Simulation summary

RPBE predicts that an O vacancy near the interface of monoclinic-phase HfO2(001) on an amorphous SiO2 layer (6.0 Å into the amorphous SiO2 from interface 1, total charge 0, reaction: Si-Si + HCl → Si-Cl + H-Si) (remark: one path at one site in one model; not checked against measurements) has an energy of the transition state relative to the neutral site alone and HCl in the gas of 2.26 eV and an energy of the final state relative to the neutral site alone and HCl in the gas of 0.46 eV.